| Crystal | Space group | System | Method | Remark | Result |
|---|---|---|---|---|---|
| NaCl-type lithium hydride | - | - | HSE03 | - | calculated band gap 3.78 eV |
| PdCoO$_2$ delafossite | - | - | PBE | doubtful | mean density of states in a window of roughly ±0.2 eV centred on E$_F$ 0.195 states/eV per atom |
| (0 0 1)-oriented CoAl$_2$ surface | P2/m | 6.3 Å film | LDA | - | calculated band gap 0.00 eV |
| (1 1 0)-oriented Ti$_2$GaAl surface | Pmmm | 11.6 Å film | RPBE | doubtful: it includes the strain energy of another functional's geometry | specific surface energy 1.47 J/m2 |
| tetragonal lanthanum oxychloride | P4/nmm | - | HSE06 | - | calculated largest E$_g$ near the Fermi energy 5.702 eV; calculated E$_{LUMO}$ − E$_{HOMO}$ 5.702 eV |
| InGaAlAs3 | Imm2 | - | PBEsol | - | formation energy from the elements -0.30 eV per atom |
| platinum diarsenide | - | thin (001)-oriented layer, about 11 Å thick, with Bi for the outermost As | PBE | - | mean density of states in a window of roughly ±0.2 eV centred on E$_F$ 0.487 states/eV per atom |
| wurtzite ZnTe | P63mc | (10-10) surface, 11.3 Å film | PBE | - | mean NN distance 2.618 Å; extent of the slab's atomic coordinates along the surface normal 9.253 Å; shortest interatomic contact 2.547 Å |